{"formula": "FePS", "sg": "P21/c, no. 14", "xc": "DFT (LDA)", "calculated smallest direct gap [eV]": 0.829}